DFT results

Crystal	Space group	Functional	Electron effective mass [m_e]
LiLuNiSn	#216	HISS	0.44